trigonal ordered Mg0.5Cd0.5Se [P3m1, No. 156], substitutional Zn on the Cd site, substituted fraction x = 1/9 by HSE06@PBE => computed max. energy gap near EF 2.223 eV, computed E_LUMO − E_HOMO 2.223 eV
rhombohedral LiPd4AgAl2 [R-3m, No. 166], substitutional Ni on the Ag site, substituted fraction x = 1/4 by PBEsol => substitution energy -0.14 eV